DFT results

reaction in water in which the HO2⁻ anion oxidizes the Si–H bond of SiF3-H, 3 further explicit waters, etchant at 1 mol/L, multistep oxidation by ωB97M-V/C-PCM//B3LYP-D4 (remark: this method missed its lab check; no saddle was found, so a constrained structure stands in for it; in ωB97M-V/SMD it lies below a neighboring minimum, so is no barrier from that side) -> Gibbs energy of activation Δ‡G for TS1 measured from the isolated reactants (formation of the Si-O bond, 25 °C) 16.1 kJ/mol